Calculated properties

orthorhombic PbCdSn2Te4 (Pmmm) by DFT (r2SCAN) -> average volume per atom 31.8 Å³ per atom
orthorhombic KTlS3 (Cmc21), shear strain of +1.12% between the [001] and [010] directions by GW (G0W0@HSE06) -> calculated bandgap 2.26 eV
monoclinic ZnAsS3 (C2/m), +1.5% equibiaxial strain in (001) by PBEsol+D3(BJ) -> strain energy per atom 3.703 meV per atom, mean biaxial stress (tension positive) 2.131 GPa
rhombohedral LaPt2Al (R-3m) by hybrid DFT (HSE06) (remark: without LO-TO splitting) -> highest phonon wavenumber at q = 0 (without LO–TO splitting) 306 cm^-1
trigonal SrSbAsO6 (P312) by DFT (r2SCAN) -> average volume per atom 13.5 Å³ per atom
rhombohedral CaHgI2 (R-3m), +4.5% equibiaxial strain in (11-20) by DFT (PBEsol) -> lowest optical-branch frequency at the BZ center (negative for an imaginary mode) 10.17 cm^-1, average ε_∞ 3.807, static refractive index n(0) averaged over directions 1.951
orthorhombic Na2CdPbS2Se2 (Fmm2) by DFT (PBEsol) (remark: doubtful: the gap is so narrow that the bands may be inverted) -> effective mass of electrons 0.16 m_0
BaCa4Mg (P4/mmm) by WC -> density of states within about 0.4 eV of the Fermi energy 1.173 states/eV per atom
hexagonal V6CoSe2 (P-62m) by DFT (PBEsol) -> density of states within about 0.2 eV of the Fermi energy 1.096 states/eV per atom, shear modulus (VRH average) 67.73 GPa, polycrystalline Young's modulus (Hill) 182.0 GPa, elastic stiffness c11 304.5 GPa, elastic stiffness c12 156.5 GPa, elastic stiffness c13 141.2 GPa
tetragonal Cu2Co2PtNi (P4/mmm), -1% equibiaxial strain in (001) by PBEsol+DMFT -> calculated bandgap 0.00 eV
MgHgSn2As4 (I-4) by DFT (LDA) -> formation enthalpy -0.14 eV atom⁻¹
trigonal B4P2AsSb (P3m1) by LMBJ -> effective mass of electrons 0.39 m_0